We ran DFT-r2SCAN on InAlSiO4 [R3c] and found that its enthalpy of formation is -2.66 eV atom⁻¹. We ran r2SCAN+rVV10 on YNi3Zn2 [P6/mmm] and found that its enthalpy of formation is -0.37 eV atom⁻¹. We ran DFT-PBEsol on NaZnP [P4/nmm] and found that its enthalpy of formation is -0.41 eV atom⁻¹. We ran DFT-PBE on NaSnSbS3 [P3m1] and found that its enthalpy of formation is -0.57 eV atom⁻¹. We ran DFT-r2SCAN on Li3S2 [P2_1/c] and found that its enthalpy of formation is -1.27 eV atom⁻¹. When Na3Cu3P2 [R-3m] is calculated with DFT-PBEsol, the enthalpy of formation is -0.30 eV atom⁻¹. We ran DFT-r2SCAN on LaGeB [I41md] and found that its enthalpy of formation is -0.44 eV atom⁻¹. When Sb2O3 [C2/m] is calculated with r2SCAN+rVV10, the enthalpy of formation is -1.40 eV atom⁻¹. When Sb4O6 (solid I) is measured, the formation enthalpy is -1417.1 kJ/mol (298 K).